{"compound": "RbSbBrF3", "space_group": "P-1", "system": "Sn on the Sb site", "method": "r2SCAN with HSE06 band edges", "remark": "further charges may be stable", "(1-/1+) level relative to the valence band maximum [eV]": 1.69, "(1-/1+) level's depth below the conduction band minimum [eV]": 3.09}
{"compound": "BeAl2SiN4", "space_group": "I-42m", "system": "Mn on the Al site", "method": "r2SCAN with HSE06 band edges", "(1+/2+) level relative to the valence band maximum [eV]": 1.56, "(1+/2+) level's depth below the conduction band minimum [eV]": 3.13, "(0/1+) level relative to the valence band maximum [eV]": 2.21, "(0/1+) level's depth below the conduction band minimum [eV]": 2.48}
{"compound": "ScSe2", "space_group": "C2/m", "system": "As on the Se site, site 4i at 0.46 0 0.79", "method": "DD-RSH-CAM", "(1-/0) level relative to the valence band maximum [eV]": 0.86, "(1-/0) level's depth below the conduction band minimum [eV]": 0.21}
{"compound": "monoclinic HfO2", "space_group": "P21/c", "system": "Nb on Hf's site next to interstitial O", "method": "HSE06", "remark": "Nb_Hf–O_i(+1) is lower with its parts further apart", "(1+/2+) level relative to the valence band maximum [eV]": 0.87, "(1+/2+) level's depth below the conduction band minimum [eV]": 4.85, "(1-/1+) level relative to the valence band maximum [eV]": 2.09, "(1-/1+) level's depth below the conduction band minimum [eV]": 3.63}